Computed values

Within r2SCAN+rVV10, the reaction C=C + HCl → C(Cl)-CH of one molecule with one C=C bond in hydrogenated amorphous carbon (a-C:H) with 36% H (modelled as C96H54) (at one 1.32 Å bond picked as typical, with the attacked C bonded to 3 C, and the double bond's other C to 1 H and 2 C at angles of 117° and 122° to the bond, in the product) (remark: the glass is a bond-switching model) is found to have a net charge on the attacked C by Bader partitioning of 0.12 e, a Bader partial charge on the other double-bond C of 0.03 e, a q$_{Bader}$(Cl of the molecule) of -0.33 e and a QTAIM charge of the transferred H atom of 0.05 e.